First-principles data

DFT (r2SCAN) gives Sc3Ni7Cu2 (space group R-3m) a distance between nearest nickel atoms of 2.38 Å, a first-neighbor distance r(Ni–Cu) of 2.42 Å, a first-neighbor distance r(Sc–Ni) of 2.73 Å and a first-neighbor distance r(Sc–Cu) of 2.78 Å.
r²SCAN+rVV10 gives monoclinic K<sub>2</sub>Mg<sub>3</sub>S<sub>4</sub> (potassium magnesium sulfide) (space group P2/c) a first-neighbor distance r(Mg–S) of 2.41 Å and a first-neighbor distance r(K–S) of 3.29 Å.